Computed values

## Ca2BiGaO6 [P21/c], O vacancy, site 4e at 0.26 0.7 0.05
HSE06 results
remark: further charges may be stable
(2+/1+) CTL above the VBM: 1.87 eV
(2+/1+) CTL below the CBM: 0.88 eV
(1+/0) CTL above the VBM: 1.87 eV
(1+/0) CTL below the CBM: 0.87 eV

## orthorhombic disilicon dinitride oxide [Cmc2₁, no. 36], Si-site vacancy
HSE06 results
remark: the host may rearrange around v_Si(-2); v_Si can rearrange into a lower defect
metastable (1−/2−) CTL above the VBM: 2.44 eV
metastable (1−/2−) CTL below the CBM: 4.17 eV

## benitoite-type BaO₉Si₄, excess electron self-trapped as a small polaron
r2SCAN results
self-trapping energy: 0.03 eV
depth of the level below the bottom of the conduction band: 0.64 eV
lattice deformation energy: 0.61 eV

## monoclinic ordered Ga₀.₇₅Al₀.₂₅N [Pm, no. 6], Mg substitutional on Ga, Wyckoff position 1a (0.5, 0, 0.67)
r2SCAN with HSE06 band edges results
remark: further charges may be stable
(0/1−) CTL above the VBM: 0.50 eV
(0/1−) CTL below the CBM: 3.22 eV

## NaCl-type neodymium monobismuthide (100) surface, NdBi-terminated, with NdBi beneath
r2SCAN+rVV10 results
E_vac − E_F: 4.0 eV

## YOF [P21/c], (100) surface, ending in F over Y
r2SCAN results
occupied surface-state energy relative to the VBM: 0.14 eV
unoccupied surface-state depth (E_c − E_ss): 0.43 eV
mean in-plane tensile surface stress: 0.1 N/m

## Janus SSeSn, Ni substitutional on Sn
r2SCAN+rVV10 with HSE06 band edges results
zero-phonon line (ZPL) for electron capture at q = +2: 1.23 eV
reorganisation energy λ for electron capture by a centre of charge +2: 0.78 eV
average vibrational quantum for electron capture by a centre of charge +2: 15 meV
lower bound on the Huang–Rhys factor S for electron capture in charge state +2: 52.7
classical barrier for electron capture by multiphonon emission at a center of charge +2: 0.06 eV

## alpha-beryllium monoxide, pair made of a F substitutional on O and an O-site vacancy
HSE06 results
remark: F_O–v_O(-2) has rearranged away from the named sites; shallow levels aren't counted
lowest stable charge state: -2 e

## orthorhombic GeS₄Sc₂ (001) surface [Pnma, no. 62], Ge-terminated, with S and S beneath, from the bulk band edges
r2SCAN results
electron affinity χ: 3.9 eV

## scandium orthoaluminate perovskite, H interstitial
r2SCAN with HSE06 band edges results
(1+/1−) CTL above the VBM: 4.72 eV
(1+/1−) CTL below the CBM: 1.85 eV

## orthorhombic CaGe₂O₅ (100) surface [Pbam, no. 55], terminated by 2 O, with Ca beneath
r2SCAN results
theoretical E_gap at the surface: 3.40 eV

## La3Ga4Al2 [C2/m], (100) surface, ending in La over Ga and, on the other side, ending in Ga over Al
r2SCAN results
mean surface energy γ: 1.23 J/m²
average isotropic surface stress (positive = tensile): 0.0 N/m

## Co0.25Cr0.75Si [P213], random alloy
r2SCAN results
E_mix: 37.3 meV/atom
Ω (regular solution model): 0.398 eV per shared site
net magnetic spin moment μ_spin: 0.09 Bohr magnetons per atom
density: 5.74 g/cm^3
excess volume relative to Vegard's law: -0.2 %

## orthorhombic Ba₂O₃Sr [Immm, no. 71], Dy substitutional on Sr, at the allowed chemical potentials that minimize its formation energy
r2SCAN with HSE06 band edges results
remark: further charges may be stable
defect formation enthalpy with the Fermi energy at midgap: -1.33 eV

## monoclinic Cr₄La₃O₁₂Sr (001) surface [Cm, no. 8], O-terminated, with Cr₂O₂, O and La₂O₂ beneath
r2SCAN results
E_vac − E_F: 4.8 eV

## Ba3RuO6 [C2/m], (11-1) surface, ending in O over Ba and, on the other side, ending in O over BaRuO2
r2SCAN results
mean surface energy γ: 0.58 J/m²
average isotropic surface stress (positive = tensile): 0.2 N/m

## α-quartz silicon(IV) oxide, pair made of an O-site vacancy and a H interstitial
HSE06 results
E_b (E_F at midgap, energy released on pairing): 0.82 eV
E_b (E_F at the CBM, energy released on pairing): 0.66 eV
E_b (neutral defects, energy released on pairing): 1.21 eV

## monoclinic LiN₄ReSr₂ (101̄) surface [P2₁/m, no. 11], Li-terminated, with Sr beneath, from the bulk band edges
r2SCAN results
electron affinity χ: 0.9 eV

## orthorhombic HfNTi (110) surface [Cmmm, no. 65], Ti-terminated, with N beneath and, on the other side, Hf-terminated, with N beneath
r2SCAN results
mean surface energy γ: 2.98 J/m²
average isotropic surface stress (positive = tensile): 3.0 N/m

## tetragonal SbSmTe [P4/nmm, no. 129]
r2SCAN+rVV10 results
formation enthalpy: -1.4 eV atom⁻¹

## ZnSn2O5 [Cmcm], (100) surface, ending in ZnSn2O5 over ZnSn2O5, from the bulk band edges
HSE06 results
ionization energy: 7.1 eV

## tetragonal Ba₆Hf₅S₁₆ (001) surface [I4/mmm, no. 139], S-terminated, with Ba beneath
r2SCAN+rVV10 results
unoccupied surface-state depth (E_c − E_ss): 0.13 eV
mean in-plane tensile surface stress: 0.5 N/m

## maricite-type AgMgO₄V, Li substitutional on Mg
r2SCAN with HSE06 band edges results
remark: further charges may be stable
zero-phonon line (ZPL) for electron capture at q = 0: 3.05 eV
reorganisation energy λ for electron capture by a centre of charge 0: 0.70 eV
average vibrational quantum for electron capture by a centre of charge 0: 63 meV
lower bound on the Huang–Rhys factor S for electron capture in charge state 0: 11.1
classical barrier for electron capture by multiphonon emission at a center of charge 0: 1.97 eV
peak emission energy E_em for electron capture at charge 0 (if radiative): 2.35 eV

## tetragonal ordered In₀.₅Al₀.₅Sb [P4̄m2, no. 115], Cr substitutional on In
r2SCAN+rVV10 with HSE06 band edges results
(0/1−) CTL above the VBM: 0.53 eV
(0/1−) CTL below the CBM: 0.73 eV
(1−/2−) CTL above the VBM: 1.17 eV
(1−/2−) CTL below the CBM: 0.09 eV

## cubic Co₇Ni (110) surface [Fm3̄m, no. 225], terminated by half a plane of Co, with Co₃Ni beneath
r2SCAN results
magnetic moment within the atomic spheres of the uppermost Co atoms: 2.05 μ_B
magnetic moment within the atomic spheres of the uppermost Ni atoms: 0.83 μ_B

## monoclinic F₂NaO₂V [P2₁, no. 4], vanadium-on-Na antisite defect
HSE06 results
(4+/3+) CTL above the VBM: 0.64 eV
(4+/3+) CTL below the CBM: 3.22 eV
(3+/2+) CTL above the VBM: 2.14 eV
(3+/2+) CTL below the CBM: 1.72 eV

## rhombohedral C₄Zr₅ (0001) surface [R3̄m, no. 166], Zr-terminated, with C beneath
r2SCAN results
mean in-plane tensile surface stress: 0.9 N/m

## beta-silver vanadium trioxide [Cm, no. 8], Ag-site vacancy, 2a position, fractional coordinates 0.3, 0, 0.91, equilibrated with the crystal's decomposition phases
r2SCAN with HSE06 band edges results
remark: further charges may be stable
defect formation enthalpy with the Fermi energy at midgap: 0.65 eV

## triclinic KNa₂O₉P₃ [P1̄, no. 2], O-site vacancy, crystallographic site 2i, (x, y, z) = (0.26, 0.58, 0.87)
r2SCAN with HSE06 band edges results
remark: further charges may be stable; From another starting structure this defect rearranged the whole cell, so a lower form exists, its energies are upper limits, and its levels may be wrong
(2+/1+) CTL above the VBM: 1.63 eV
(2+/1+) CTL below the CBM: 5.52 eV
(1+/0) CTL above the VBM: 1.98 eV
(1+/0) CTL below the CBM: 5.18 eV

## orthorhombic CdSeTe₄Zn₄ [Imm2, no. 44], Te-on-Se antisite defect, at the allowed chemical potentials that minimize its formation energy
r2SCAN+rVV10 with HSE06 band edges results
formation energy at the VBM for charge state 0: -0.03 eV

## ZnTaO3F [P-1], S on F's site
r2SCAN with HSE06 band edges results
remark: further charges may be stable
(3+/0) CTL above the VBM: 2.50 eV
(3+/0) CTL below the CBM: 3.47 eV
(0/1−) CTL above the VBM: 2.71 eV
(0/1−) CTL below the CBM: 3.26 eV

## monoclinic C₃Mo₂Y₂ (100) surface [C2/m, no. 12], terminated by half a plane of C, with Y beneath
r2SCAN results
surface energy: 2.3 J/m²